Computed values

TM gives NiAuSn₆ in R3̄, no. 148 a density of states within about 0.2 eV of the Fermi level of 0.406 states/eV per atom.
DFT (PBEsol) gives the (11-20) surface of Sr2CoCuP2 in P-6m2 (7.8 Å film) a density of states within about 0.2 eV of the Fermi level of 0.381 states/eV per atom, a largest spin moment on one atom of 0.000 μB and a spin polarisation near the Fermi level of -37.00 %.
PBEsol+SOC predicts that the (100) surface of TiCo2Al in Imm2 (4.6 Å film) has a density of states within about 0.2 eV of the Fermi level of 0.967 states/eV per atom, a largest spin moment on one atom of 0.967 μB and a largest orbital moment on one atom, in size of 0.078 μB.
DFT (PBEsol) gives the (0 0 1) ZrPdSb surface in Pnma, no. 62 (t_film = 15.8 Å) a density of states within about 0.2 eV of the Fermi level of 0.572 states/eV per atom.
r2SCAN+rVV10 gives the (1 0 0) CoVS₃ surface in P2₁/m, no. 11 (t_film = 11.6 Å) (remark: doubtful: the average over energy may be far from the value at the Fermi level itself, and can even change the other way) a density of states within about 0.2 eV of the Fermi level of 0.605 states/eV per atom.
hybrid DFT (HSE06) predicts that the (110) surface of Ba2ZnIn in Fm-3m (11.6 Å film) has a density of states within about 0.2 eV of the Fermi level of 0.715 states/eV per atom.
DFT (r2SCAN) gives Nb₂BAs in P6₃/mmc, no. 194 a density of states within about 0.2 eV of the Fermi level of 0.290 states/eV per atom.
hybrid DFT (HSE06) predicts that Pt₈Ga in I4/mmm, no. 139 has a density of states within about 0.2 eV of the Fermi level of 0.753 states/eV per atom.